Computed values

formula & symmetry & system & method & result \\
\hline
manganese selenide & I-4m2, no. 119 & (110) in-plane biaxial strain of +2% & PBE & largest spin moment on one atom 4.030 μB; energy relative to the unstrained cell 2.241 meV/atom; mean in-plane stress, positive in tension 0.770 GPa \\
Ni2B2O5 & P-1, no. 2 & - & r2SCAN & largest spin moment on one atom 1.710 μB \\